First-principles data

crystal  symmetry  system  theory  remark  result
Al4BaSi3  P4/mmm, tetragonal  -  PET-MAD-S 1.6 (machine-learned potential)  without LO-TO splitting  highest zone-center phonon frequency 379 cm⁻¹
Ba2BiTaO6  Pmm2  +2% uniaxial strain along [001]  DFT (PBE)  doubtful  hole mass (harmonic mean over directions) 1.129 m_e
molybdenum(IV) selenide  -  2D slab  DFT (PBEsol)  -  electron affinity 3.8 eV
MoWS2Te2  P-6m2, hexagonal  -  rVV10  -  bulk modulus 50 GPa